DFT results

Sr4Zn3HgO8 (R-3m) / DFT (LDA) / directional harmonic mean hole mass ⟨1/m_h*⟩⁻¹ 1.269 mₑ
Cu2CdGeSSe3 (Cm, No. 8), (010)-oriented surface, 16.0 Å film / PBEsol+D3(BJ) / computed band gap E_g 0.46 eV
Fe3As (P6_3/mmc, No. 194) / DFT-PBEsol / formation energy -0.02 eV atom⁻¹
BaAg2Sn2 (I4/mmm, No. 139), La_Ba, 1 in 5 / PET-MAD-S 1.6 (machine-learned potential) / substitution energy 0.05 eV
Mg2YPd4Al (R-3m, No. 166), (11-20)-oriented surface, 4.5 Å film / DFT-HSE06 / computed band gap E_g 0.00 eV
K5PdO2Br (P4/mmm, No. 123), neutral Pd_Br, 36-atom cell / DFT-PBEsol / total spin moment m_s of the cell 1 Bohr magnetons / maximum local spin moment 0.115 Bohr magnetons
Bi2Sb2S3Te3, isolated sheet / DFT-HSE06 / ionization potential 5.39 eV
Rb4OBr2 (I4/mmm) / WC (remark: doubtful: it includes the strain energy of another functional's geometry) / formation energy -1.49 eV atom⁻¹
Zr2NiZn3 (P6_3/mmc, No. 194), (10-10)-oriented surface, 13.2 Å film / DFT-HSE06 / computed band gap E_g 0.00 eV
Hf2NiSi2 (P4/mbm, No. 127), neutral Ni_Si, 30-atom cell, from the pure elements / SevenNet-0 (machine-learned potential) / defect formation enthalpy ΔH_f 1.20 eV
TiNbSi2As2 (P4mm, No. 99), Mo_Ti, 1 in 4 / vdW-DF2 (remark: doubtful: it includes the strain energy of another functional's geometry) / substitution energy 1.04 eV
Hf2PtS6 (P-3m1, No. 164), neutral V_Hf, 36-atom cell, from the pure elements / OFR2 (remark: doubtful: it includes the strain energy of another functional's geometry) / defect formation enthalpy ΔH_f 9.13 eV
Zn2STe (R3m, No. 160), (11-20)-oriented surface, 4.0 Å film / DFT-r2SCAN / mean NN distance 2.337 Å / slab thickness d between the centres of the outermost atoms 2.853 Å / shortest nearest-neighbor distance 2.254 Å
Ge2SbPTe6 (Pm, No. 6) / MS-B86bl (remark: doubtful: it includes the strain energy of another functional's geometry) / enthalpy of mixing ΔH_mix from the P21/m end members GeSbTe3 and GePTe3 13.48 meV/atom
Ta2Co (I4/mcm, No. 140), Mg_Co, 1 in 8 / DFT-HSE06 / density of states within about 0.4 eV of the Fermi energy 0.663 states/eV per atom
MgZrRh (P4/nmm), (100) surface, 6.5 Å film / HSE12s (remark: doubtful: it includes the strain energy of another functional's geometry) / surface energy 1.58 J m-2
MnNi2Al4 (R-3m, No. 166), Zn_Ni, 1 in 8 / HISS / maximum local spin moment 3.868 Bohr magnetons
λ-manganese dioxide, neutral V_Mn, 24-atom cell, O-rich / DFT (LDA) (remark: not the ground state; doubtful: it includes the strain energy of another functional's geometry) / defect formation enthalpy ΔH_f 1.68 eV
Hf3Zr4CN6 (P1, No. 1), B_N (site 1 of 6), 1 in 12 / DFT (LDA) (remark: doubtful: it includes the strain energy of another functional's geometry) / substitution energy 3.28 eV
SrCaAg (C2/m, No. 12) / PBEsol+D3(BJ) (remark: doubtful: it includes the strain energy of another functional's geometry) / formation energy -0.14 eV atom⁻¹
In3Te4 (R-3m, No. 166), Ti_In (site 2 of 2), 1 in 12 / r²SCAN+D3(BJ) / substitution energy -0.59 eV
Co8In (I4/mmm, No. 139) / DFT-PBEsol / volume per atom 11.3 Å³/atom
WRhPtNi (I-4m2, No. 119), (100)-oriented surface, 3.8 Å film / MACE-MPA-0 (machine-learned potential) / surface energy 2.33 J m-2
SbTe5 (P2/m, No. 10), P_Sb, 1 in 4 / DFT-PBEsol (remark: doubtful: it relaxed to a cell whose proportions differ from the given one's by over 8%) / substitution energy 0.84 eV